Computed values

Q: What does GGA-PBEsol give for interstitial Cr in BN in F-43m (neutral) (remark: from a small supercell, whose images affect the defect strongly)?
A: The d(Cr–N) for the 6th nearest N atom is 1.98 Å.